HgCa$_{2}$H$_{6}$ in No. 139 | PET-OMAD-S (machine-learned potential) | C$_{11}$: 89.50 GPa | C$_{12}$: 14.02 GPa | C$_{13}$: 38.99 GPa | C$_{33}$: 70.56 GPa | C$_{44}$: -15.82 GPa
RuMnO4 in Cmmm | r2SCAN | density of states within about 0.2 eV of the Fermi energy: 0.620 states/eV per atom | spin polarization near the Fermi level: -14.15 % | maximum spin magnetic moment on a single atom: 2.778 μB
Al$_{3}$Ga$_{2}$InP$_{6}$ in No. 8 | PBEsol | calculated direct band gap: 1.604 eV
Zr2Ag in I4/mmm, at 3 GPa | PBEsol | density of states within about 0.2 eV of the Fermi energy: 0.674 states/eV per atom | avg. Fermi velocity v$_{F}$: 4.114 10⁵ m/s | ħω_p (directional average): 4.382 eV | ħω_p,ab: 4.222 eV | c-axis unscreened plasma energy: 4.685 eV | product of resistivity and electron mean free path, averaged over directions: 12.92 10⁻¹⁶ Ω m²